First-principles data

* Hg5Se2Te3 [C2], (100) surface, 5.1 Å film: DFT (PBE) (remark: doubtful: the cells may differ in a second way, such as a distortion that only some of them made, so their differences needn't come from the stated change) ionization energy 5.37 eV